HSE06 run on Rb3AuPb4 (space group Pmmn), (110) surface, ending in half a plane of Rb over Rb and Pb, from the bulk band edges finished: electron affinity χ = 1.80 eV
r²SCAN run on Ga₃O₃(PO₄) (space group R3m), (112̄0) surface, GaO-terminated, with O beneath, from the bulk band edges finished: electron affinity χ = 4.26 eV
HSE06 run on CsNdO₂ (space group P6₃/mmc), (0001) surface, terminated by a half-occupied layer of Cs, with O beneath, from the bulk band edges (remark: 4f levels left out) finished: electron affinity χ = -1.47 eV
HSE06 run on alpha-B (space group R-3m), (10-11) surface, ending in B over B and 2 B, from the bulk band edges finished: electron affinity χ = 3.02 eV
HSE06 run on Sr₃Ga₂O₆ (space group I4/mmm), (103) surface, terminated by 2 O, with Ga and Sr beneath, from the bulk band edges finished: electron affinity χ = 2.68 eV
r2SCAN+rVV10 run on Cs₃LaBr₆ (space group C2/c), (100) surface, terminated by 0.5 Cs (out of 2 Cs), with 3 Br, Cs, La, Cs, 3 Br, 2 Cs and 2 Br beneath, from the bulk band edges finished: electron affinity χ = 0.84 eV
r2SCAN+rVV10 run on W7MoSe16 (space group P-6m2), (0001) surface, ending in 4 Se over 4 W, from the bulk band edges finished: electron affinity χ = 3.96 eV
r2SCAN+U run on SrV4O10 (space group P-1), (001) surface, ending in O over 2 O, 2 O, O and 4 V, from the bulk band edges finished: electron affinity χ = 4.69 eV
HSE06 run on Sr₅In₂P₆ (space group Pbam), (100) surface, Sr-terminated, with P and P beneath, from the bulk band edges finished: electron affinity χ = 2.97 eV
HSE06 run on orthorhombic ZnSb (space group Pbca), (001) surface, ending in Zn over Sb, from the bulk band edges finished: electron affinity χ = 3.91 eV
r²SCAN run on ordered PbZr₀.₂₅Ti₀.₇₅O₃ (space group I4mm), (110) surface, terminated by a half-occupied layer of O, with Pb beneath, from the bulk band edges finished: electron affinity χ = 3.04 eV
r²SCAN run on ordered Sc₀.₂₅Ga₀.₇₅N (space group Cm), (111̄) surface, Ga₂N₂-terminated, with ScGaN₂ beneath, from the bulk band edges finished: electron affinity χ = 3.81 eV
HSE06 run on LaCrO₃ (space group Pm3̄m), (210) surface, terminated by a half-occupied layer of LaO, with CrO₂ beneath, from the bulk band edges finished: electron affinity χ = 0.79 eV
r2SCAN+U run on NiMoO₄ (space group Cmcm), (110) surface, O-terminated, with Mo and 3 O beneath, from the bulk band edges finished: electron affinity χ = 6.10 eV
r2SCAN+U run on Ba₃MnSb₂O₉ (space group C2/c), (110) surface, terminated by a half-occupied layer of Ba₂Mn₂, with O beneath, from the bulk band edges finished: electron affinity χ = 1.03 eV
HSE06 run on InGeSbO₆ (space group P4₂nm), (100) surface, terminated by 2 O, with O beneath, from the bulk band edges finished: electron affinity χ = 6.55 eV
HSE06 run on Y2ZnS4 (space group Pnma), (100) surface, ending in Y over 2 S, from the bulk band edges finished: electron affinity χ = 3.69 eV
r2SCAN+rVV10 run on Ge4TeSe3 (space group R3m), (11-20) surface, ending in half a plane of Ge2Se2 over Ge2TeSe, from the bulk band edges finished: electron affinity χ = 4.26 eV
r²SCAN run on Ba3CaRuO6 (space group R-3c), (01-12) surface, ending in O over Ba, from the bulk band edges finished: electron affinity χ = 2.88 eV
HSE06 run on ordered Ba₃.₅Ca₀.₅IrO₆ (space group R32), (011̄2) surface, terminated by 2 Ba (out of Ba₃Ca), with O beneath, from the bulk band edges (remark: The ionisation energy lies outside the usual range, so it may be wrong) finished: electron affinity χ = 0.57 eV
HSE06 run on LiCa₄B₃N₆ (space group Im3̄m), (100) surface, terminated by a half-occupied layer of Ca, with N beneath, from the bulk band edges finished: electron affinity χ = -0.67 eV
HSE06 run on CuWO₄ (space group P1̄), (110) surface, O-terminated, with WO beneath, from the bulk band edges finished: electron affinity χ = 4.98 eV
HSE06 run on PrMoO₄Br (space group P1̄), (001) surface, Br-terminated, with O beneath, from the bulk band edges (remark: 4f levels left out) finished: electron affinity χ = 4.96 eV
HSE06 run on BaSr5Te6 (space group C2/m), (10-1) surface, ending in BaSr5Te6 over BaSr5Te6, from the bulk band edges finished: electron affinity χ = 2.44 eV
HSE06 run on C₂₈H₂₈Br₂Cd₂N₄O₁₀ (space group P1̄), (101) surface, O-terminated, with H beneath, from the bulk band edges finished: electron affinity χ = 2.78 eV
HSE06 run on ordered Ba₀.₇₅Sr₀.₂₅S (space group P4/mmm), (111) surface, terminated by a half-occupied layer of BaS, with BaS and SrS beneath, from the bulk band edges finished: electron affinity χ = 1.83 eV
r²SCAN run on Sr₈PtSi₂O₁₄ (space group C2), (100) surface, O-terminated, with O and Sr beneath, from the bulk band edges finished: electron affinity χ = 1.50 eV
HSE06 run on AgCd₂AlO₄ (space group I4̄2m), (101) surface, terminated by a half-occupied layer of Ag, with O beneath, from the bulk band edges finished: electron affinity χ = 5.23 eV
HSE06 run on Sr₃(BO₃)As (space group P6₃/mmc), (101̄1) surface, terminated by a half-occupied layer of As, with Sr beneath, from the bulk band edges finished: electron affinity χ = 0.71 eV
r²SCAN run on NiSi₆₄ (space group P4̄3m), (100) surface, terminated by 8 Si, with 8 Si, 8 Si, 8 Si, 8 Si, 8 Si and 8 Si beneath, from the bulk band edges finished: electron affinity χ = 4.62 eV
r2SCAN+U run on Sr2MnMoO6 (space group I4/m), (001) surface, ending in half a plane of Sr over O, from the bulk band edges finished: electron affinity χ = 1.89 eV
HSE06 run on Ba₃Si₄P₆ (space group P2₁/m), (001) surface, terminated by 2 P, with Ba beneath, from the bulk band edges finished: electron affinity χ = 3.54 eV